DFT results

When an O atom (bonded to 2 In and 2 Zn; 2.40 Å from the defect) at interstitial H (charge -1; as H on metal; nearest metals Ga at 1.8 Å, Zn at 1.8 Å, Zn at 2.0 Å, Ga at 2.7 Å and In at 3.5 Å) in a-InGaZnO4 cooled at a rate of 270 × 10¹² K/s is calculated with DFT (r2SCAN) (remark: such values missed their lab check; a learned potential made the glass; usually not the lowest form at this charge), the ¹⁷O quadrupole coupling C_Q (eQV_zz/h) is 1.73 MHz and the electric field gradient asymmetry parameter is 0.14.
When the aqueous cleavage of the Si-N bond of Si(NH2)F2-NH2 (a cluster model of silicon nitride) by water (helped by H3PO4) (3 further explicit waters, etchant at 1 mol/L, associative path) is calculated with r2SCAN-D4/SMD//B3LYP-D4 (remark: this method missed its lab check; ωB97M-V's Si-N barriers are far below those from measured etch rates), the activation free energy at 25 °C (largest rise from the reactants or any earlier minimum) is 62.3 kJ/mol and the log10 of the Eyring rate constant per bond (s⁻¹) at 25 °C and 1 M etchant is 1.9.
When a free-standing 0.72 nm thick (0001) film of TaN (P-6m2) (5 atomic layers, both faces Ta-terminated, 300 K, current along [1-100]) is calculated with PBEsol on rescaled r2SCAN geometries (remark: not checked against measurements; functionals differ widely on its moments), the ballistic conductance per unit width for a Fermi level shift of -0.2 eV is 9.62 G₀/nm, the ballistic conductance per unit width for a Fermi level shift of -0.1 eV is 9.25 G₀/nm, the ballistic conductance per unit width for a Fermi level shift of +0.1 eV is 7.04 G₀/nm and the ballistic conductance per unit width for a Fermi level shift of +0.2 eV is 5.87 G₀/nm.
We ran r2SCAN+rVV10 on C_O in free-standing monolayer SnO (remark: a lower bound, as the guest's own compounds aren't counted; not checked against measurements) and found that its neutral formation energy, Sn-rich, with C from graphite is 4.38 eV and its neutral formation energy, O-rich, with C from graphite is 7.01 eV.
We ran ωB97X-D3(BJ) on the gas-phase oxidative addition RhCp + Si2H6 → Rh(SiH3)2Cp and found that its transition-state entropy at 298 K and 1 bar (relative to the separated reactants, triplet path, step 2 of 2) is -151.4 J/(mol K) and its zero-point contribution to the transition-state enthalpy (relative to the separated reactants, triplet path, step 2 of 2) is 2.3 kJ/mol.
We ran optB88-vdW//rev-vdW-DF2 on CH3CHCH2_ads → CH3CCH2_ads + H_ads on aluminum-terminated RuAl(100) (remark: the same calculation in rev-vdW-DF2 missed its lab check) and found that its reaction barrier measured from the adsorbed reactant is 1.11 eV and its Ea,app (from the gas-phase reactant) is 0.16 eV.
When CH3O adsorbed on Ni(111) (0.85 nm² cell) is calculated with rev-vdW-DF2, the work function at an adsorbate density of 1.2 nm⁻² is 4.66 eV, the Bader net charge per adsorbed species (mean) at 1.2/nm² is -0.49 e, the work function at an adsorbate density of 2.4 nm⁻² is 4.12 eV, the Bader net charge per adsorbed species (mean) at 2.4/nm² is -0.51 e, the work function at an adsorbate density of 4.7 nm⁻² is 3.36 eV and the Bader net charge per adsorbed species (mean) at 4.7/nm² is -0.54 e.
When a freestanding (100) thin film (t = 1.24 nm) of Co1 Si2 (#225) (9 atomic layers, both faces Si-terminated, with 7.1 N atoms/nm² adsorbed in an ordered layer on the top face, 300 K, current along [011]) is calculated with DFT (r2SCAN) (remark: not checked against measurements), the ballistic conductance per unit width for a Fermi level shift of -0.2 eV is 9.67 G₀/nm, the ballistic conductance per unit width for a Fermi level shift of -0.1 eV is 9.41 G₀/nm, the ballistic conductance per unit width for a Fermi level shift of +0.1 eV is 8.58 G₀/nm and the ballistic conductance per unit width for a Fermi level shift of +0.2 eV is 8.96 G₀/nm.
We ran r2SCAN+rVV10 on the band of the antisymmetric C-H stretch of CH3 bonded to Si (4 modes per cell) at the reacting site after the step O-H* + SiMe3Cl → O-SiMe2Cl* + CH4 on a-SiO2 surface at a coverage of 4.1 OH/nm² (1.5 nm² cell) (remark: not checked against measurements; one small patch, and a learned potential made the glass; the product may have lower forms) and found that its integrated IR absorption intensity per cell, polarised along the surface normal is 3.1 km/mol.
We ran B3LYP-D4/C-PCM on the aqueous-phase hydrolysis of the Si-O linkage by water in the Si(OH)3-OSi(OH)3 cluster representing SiO2 (no further explicit waters, etchant at 1 mol/L, associative path) (remark: this method missed its lab check) and found that its Gibbs free energy rise ΔG (25 °C, between the two barrier-defining points of ωB97M-V) is 138.3 kJ/mol.
We ran optB88-vdW//r2SCAN+rVV10 on the reaction RuCp2 → C10H9Ru* + H* (by C-H scission, with the H going to the surface's N; RuCp2 = bis(cyclopentadienyl)ruthenium) at a full inhibitor layer of 3-hexyne (bound by hexyne → C6H9* + ½ H2; 2.8 per nm²) on bare TiN(100) slab (1.78 nm² cell) (remark: not checked against measurements; a spectator ligand has slipped on or left its metal; an unconfirmed saddle) and found that its ETS relative to the separated reactants is 2.62 eV and its increase in TS energy caused by the inhibitor, relative to the uninhibited surface, each at its best site is 2.31 eV.
When an O atom (bonded to 1 In, 1 Ga and 1 Zn; 3.61 Å from the defect) at interstitial H (charge +1; as a hydroxyl; nearest metals Zn at 2.4 Å, Ga at 2.5 Å, In at 2.6 Å, In at 2.9 Å and Ga at 3.0 Å) in amorphous In-Ga-Zn-O (In:Ga:Zn = 3:2:1) is calculated with LAK on r2SCAN geometries (remark: such values missed their lab check; a learned potential made the glass), the ¹⁷O quadrupole coupling C_Q (eQV_zz/h) is 4.09 MHz.
When rock-salt Al0.67Sc0.33N doped with 16.7 at.% In (cation basis) (stress-free, one quasi-random Al24Sc16In8N48 cell) is calculated with DFT (r2SCAN) (remark: not checked against measurements), the a-axis lattice constant is 4.330 Å.
When gaseous SiEtF3 (name: ethyltrifluorosilane) is calculated with ωB97M-V//ωB97X-D3(BJ), the weight of C-centered 2p orbitals in the vertical-ionization hole orbital is 54 %, the weight of H-centered 1s orbitals in the vertical-ionization hole orbital is 19 %, the weight of F-centered 2p orbitals in the vertical-ionization hole orbital is 14 %, the weight of Si-centered 3s orbitals in the vertical-ionization hole orbital is 5 %, the weight of Si-centered 3p orbitals in the vertical-ionization hole orbital is 4 % and the root-mean-square radius of the orbital emptied on vertical ionisation is 1.7 Å.
When the etch step (*Si)2(*SiH)SiH + NF2(g) → (*Si)2(*SiH)Si• + NHF2(g) (NF2• taking H) on Si(100)-(2×1), with one H on each dimer atom (1.18 nm² cell) is calculated with rev-vdW-DF2//r2SCAN+rVV10 (remark: r2SCAN+rVV10 missed its lab check on barriers; semilocal DFT tends to lower or remove radicals' barriers), the activation energy from the adsorbed state is 0.26 eV, the TS energy relative to isolated reactants is 0.14 eV, the reverse activation energy relative to the adsorbed products is 0.23 eV and the overall barrier height (greatest energy of any state above any preceding one, desorption steps included) is 0.27 eV.
When lanthanum and scandium co-doped monoclinic HfO2 (P21/c) on 6.25% and 6.25% of cation sites respectively, with 3.12% of O sites vacant for charge compensation (stress-free, one quasi-random Hf28La2Sc2O62 cell) is calculated with DFT (LDA) (remark: not checked against measurements), the energy above the polar orthorhombic phase (Pca2_1) is -26.4 meV per formula unit.
When the reaction Zn(C2H5)Cl* → Zn(C2H5)* + Cl* on Rh(111) is calculated with RPBE//rev-vdW-DF2 (remark: no saddle, as the path falls straight to the products; a reactant or product has no intact minimum), the E_max(proposed path) − E(gas-phase reactant) is -0.59 eV.
When the reaction SiH3* + H* → SiH2* + H2(g) (elimination from an adsorbed fragment; the group's H leaves with the other site's H) at two neighbouring top atoms (C-SiH3 and C-H) on 4H-SiC(000-1) (rest of the surface covered with H) (0.98 nm² cell) is calculated with transition-state theory on HSE06-D3(BJ)//r2SCAN+rVV10 with a CCSD(T) cluster correction (remark: not checked against measurements), the log₁₀[k(1100 °C)/s⁻¹] for the barrier-crossing step is -1.3, the log₁₀[k(1350 °C)/s⁻¹] for the barrier-crossing step is 1.0 and the log₁₀[k(1600 °C)/s⁻¹] for the barrier-crossing step is 2.6.
When *AlI3 → *AlI2 + *I on the Al/Sc-terminated Al3Sc(111) facet is calculated with RPBE//rev-vdW-DF2, the reaction barrier measured from the adsorbed reactant is 0.14 eV and the Ea,app (from the gas-phase reactant) is -1.13 eV.
When the gas-phase EI fragmentation GaHCl2 + e⁻ → [GaCl2]⁺ + H + 2e⁻ is calculated with r2SCAN-D4//ωB97X-D3(BJ) (remark: not checked against measurements), the thermochemical threshold Eth(0 K) is 11.44 eV.
We ran DFT (r2SCAN) on an interstitial O2 molecule in amorphous In-Ga-Zn oxide (In:Ga:Zn = 2:1:1) (at a site beside a void where it rests at charge 0 as a triplet O2 molecule, with O bonded to In at 2.43 Å, and O bonded to no metal) (remark: a learned potential made the glass; not checked against measurements, and a related check on crystals missed; one site in one model) and found that its (0/2−) level's depth below the conduction band minimum is 0.39 eV, its (0/−) level's depth below the conduction band minimum is 0.61 eV and its (−/2−) level's depth below the conduction band minimum is 0.17 eV.
We ran DFT (r2SCAN) on hcp Ru (11-22)[1-100] symmetric tilt grain boundary containing B (substituting for Ru 1.2 Å from the boundary plane, one solute atom per 0.95 nm²) (remark: this method missed its lab check) and found that its solute segregation energy, referenced to an interstitial site in bulk Ru (negative values favour segregation) is 0.43 eV.
We ran B2GP-PLYP-D3(BJ)//ωB97X-D3(BJ) on the gas-phase dissociative ionization e⁻ + BaI2 → BaI⁺ + I + 2 e⁻ (remark: not checked against measurements) and found that its thermochemical threshold Eth(0 K) is 8.68 eV.
When the Cu monomer on a monolayer of Pt strained pseudomorphically to W(110) is calculated with transition-state theory on RPBE with r2SCAN+rVV10's prefactor (remark: not checked against measurements; the added element's arrangement is assumed), the hopping rate per path in the easiest direction at 25 °C is 2.7e+08 s⁻¹, the hopping rate per path in the easiest direction at 100 °C is 1.5e+09 s⁻¹, the hopping rate per path in the easiest direction at 250 °C is 1.1e+10 s⁻¹ and the hopping rate per path in the easiest direction at 400 °C is 3.2e+10 s⁻¹.
We ran CCSD(T)//ωB97X-D3(BJ) on the gas-phase ion-pair formation e⁻ + (SiMeCl2)2 → SiMeCl2⁺ + SiMeCl2⁻ + e⁻ (parent molecule: 1,1,2,2-tetrachloro-1,2-dimethyldisilane) (remark: not checked against measurements) and found that its thermochemical threshold Eth(0 K) is 8.47 eV.
We ran B2GP-PLYP-D3(BJ)//ωB97X-D3(BJ) on dissociative electron capture by gaseous GeH2(OH)2 to form the GeH2(OH)⁻ anion and neutral OH (remark: not checked against measurements) and found that its thermochemical threshold Eth(0 K) is 2.85 eV.
When the Ge + Ir system (two neutral atoms in free space) (lowest electronic state found, head-on collision, by centre-of-mass energy) is calculated with scalar-relativistic Hartree-Fock (remark: not checked against measurements; lacks spin-orbit coupling, which matters here), the minimum interatomic separation R_min in a collision at 1 eV is 1.877 Å, the minimum interatomic separation R_min in a collision at 3 eV is 1.793 Å, the minimum interatomic separation R_min in a collision at 10 eV is 1.613 Å, the minimum interatomic separation R_min in a collision at 30 eV is 1.398 Å, the minimum interatomic separation R_min in a collision at 100 eV is 1.143 Å and the minimum interatomic separation R_min in a collision at 300 eV is 0.904 Å.
We ran B2GP-PLYP-D3(BJ)//ωB97X-D3(BJ) on the gas-phase dissociative ionization e⁻ + AlH2(NEt2) → AlH(NEt2) + H⁺ + 2 e⁻ (remark: not checked against measurements) and found that its thermochemical threshold Eth(0 K) is 17.15 eV.
When the reaction TaF5(OH2)⁺(g, rearranged) → TaF4(OH2)⁺(g) + F(g) is calculated with ωB97M-V//ωB97X-D3(BJ) (remark: not checked against measurements), the dissociation energy (T = 0 K) is 0.98 eV.
When the homogeneous gas reaction in which GaF3 and BH3 swap ligands to yield GaHF2 and BH2F is calculated with transition-state theory with Eckart tunneling on CCSD(T)//ωB97X-D3(BJ) (remark: not checked against measurements; in ωB97M-V at 300 °C it's limited by collisions, so only an upper bound; overstated, as the saddle lies below the reactants; its basis overbinds saddles with such heavy atoms, so the barrier is probably too low), the log10 k at 100 °C (high-pressure limit, k in cm³ molecule⁻¹ s⁻¹) is -9.2, the log10 k at 200 °C (high-pressure limit, k in cm³ molecule⁻¹ s⁻¹) is -9.2, the log10 k at 300 °C (high-pressure limit, k in cm³ molecule⁻¹ s⁻¹) is -9.1 and the log10 k at 400 °C (high-pressure limit, k in cm³ molecule⁻¹ s⁻¹) is -9.1.
We ran rev-vdW-DF2 on the reaction AlCpCl* → Al(Cp)* + Cl* on Al-terminated θ-CuAl2(001) (remark: this method missed its lab check) and found that its reaction barrier measured from the adsorbed reactant is 0.53 eV.
We ran CCSD(T)//ωB97X-D3(BJ) on the gas-phase dissociative electron attachment e⁻ + SnMe3(vinyl) → SnMe2(vinyl)⁻ + CH3 (remark: not checked against measurements) and found that its thermochemical threshold Eth(0 K) is 1.23 eV.